Computed values

1. B1 MgO with 8 substitutional Cd on the Mg sublattice per 16-formula-unit supercell, single SQS, zero stress, space group P1: HSE06 on r2SCAN+rVV10 geometries (remark: not checked against measurements) computed energy band gap 2.04 eV
2. wurtzite AlN alloyed with Ca and Zr at 16.7% and 16.7% of the cation sites, respectively, (0001) film, equibiaxial strain -3%, one SQS realization, cell contents Al$_{32}$Ca$_{8}$Zr$_{8}$N$_{48}$: DFT (LDA) (remark: the same calculation in HSE06 missed its lab check) computed energy band gap (counting any defect levels) 1.60 eV
3. nonpolar orthorhombic Pbcn Hf$_{0.5}$Zr$_{0.5}$O$_{2}$ co-doped with 3.12% Y on the cation sublattice and 1.56% H on the anion sublattice, zero stress, one Zr$_{16}$Hf$_{15}$YO$_{63}$H special quasirandom structure (SQS): HSE06 on r2SCAN+rVV10 geometries (remark: not checked against measurements) computed energy band gap (counting any defect levels) 6.08 eV
4. ZrSSe (S-Zr-Se from the bottom) on ZrS$_{2}$ bilayer with the ZrS$_{2}$ layer on AbC and the ZrSSe layer on BcA sites, stacking written from the bottom layer up, anion sites capitalized, lattice mismatch fully accommodated by strain: optB86b-vdW (remark: not checked against measurements) computed energy band gap 0.36 eV